{"formula": "atomic H adsorbed on Si-terminated NbSi2(10-12) precovered with 7.8 CH3O per nm²", "case": "1.53 nm² cell", "xc": "rev-vdW-DF2", "remark": "the surface itself rearranges", "minimum bond length from adsorbed-species hydrogen to surface silicon [Å]": 1.74, "minimum bond length from adsorbed-species hydrogen to surface niobium [Å]": 1.90}
{"formula": "GeH4 adsorbed at the bare (0001) face of β-Si3N4", "case": "molecular adsorbate, areal density 0.67 nm⁻²", "xc": "r2SCAN+rVV10", "remark": "the surface is metastable, as it has a lower form; at best metastable, as a reacted form is lower in r2SCAN+rVV10", "min. d(H–Si), adsorbate H to surface Si [Å]": 1.64, "largest Δd(Ge-H) on adsorption [Å]": 0.117}